Simulation summary

Within DFT (PBEsol), GdCu₂ (No. 74) (+3% equibiaxial strain in (001), other strain components zero) is found to have a magnetization M of 2.39 μ_B/atom.